Calculated properties

r²SCAN+rVV10 predicts that a film of tetragonal AlInP₂(112) [zincblende (110)] on tetragonal BaSrTi₂O₆(100) [perovskite (110)] has a work of separation per unit area of 1.38 J/m^2, a shortest distance across the interface of 1.81 Å and an interface dipole potential of 1.80 eV.

DFT (r2SCAN) gives TiTaSi (Fddd) a ΔH_f of -0.68 eV per atom.

r²SCAN+rVV10 gives a film of cubic ErAuSn(110) on tetragonal CuInS₂(110) a work of separation per unit area of 1.46 J/m^2, a shortest distance across the interface of 2.54 Å and an interface dipole potential of -0.759 eV.

r²SCAN+rVV10 with HSE06 band edges gives the cubic ZnS(110)/cubic GaSb(110) heterojunction a valence band offset (film relative to the substrate) of -1.84 eV and a conduction band offset (film relative to the substrate) of 0.948 eV.

r²SCAN+rVV10 gives a film of trigonal La₂O₂Se(011̄1) on triclinic Nb₂Se₉(001) a work of separation per unit area of 0.380 J/m^2, a shortest distance across the interface of 3.09 Å and an interface dipole potential of -0.840 eV.

an optimally tuned hybrid (PBE-based, with a spin-orbit correction) gives SrBi₂Nb₂O₉ (Cmc2₁) an offset of the lowest direct gap above the band gap, calculated with the optimally tuned hybrid of 0.00 eV.

DFT (r2SCAN) predicts that TiTaC₂ (P4/mmm) has a mass density of 9.85 g/cm³, a ΔE vs. competing phases of -1 meV per atom, a cohesive energy E_c of 7.87 eV per atom and a density of states at the Fermi energy of 0.29 per eV per atom.

r²SCAN+rVV10 predicts that a film of 1T-PtTe₂(0001) on fcc Al(111) has a work of separation per unit area of 0.797 J/m^2, a shortest distance across the interface of 2.75 Å and a junction contact potential of 0.383 eV.

r²SCAN+rVV10 gives a film of cubic InAs(110) on cubic Cs₂SnCl₆(110) a work of separation per unit area of 0.131 J/m^2, a shortest distance across the interface of 3.44 Å and an interface dipole potential of 0.0362 eV.

r²SCAN+rVV10 gives a film of cubic ZrIr₃(100) on half-Heusler YNiSb(100) a shortest distance across the interface of 2.44 Å and an interface dipole potential of 1.39 eV.

r²SCAN+rVV10 predicts that a film of rhombohedral Sb₂Te₃(0001) on zinc-blende ZnTe(111)B has a work of separation per unit area of 0.381 J/m^2, a shortest distance across the interface of 2.70 Å and an interface dipole potential of -1.35 eV.

r²SCAN+rVV10 gives a film of trigonal PtSe₂(0001) on fluorite CaF₂(111) (remark: this method failed a lab check: work of separation) a work of separation per unit area of 0.373 J/m^2.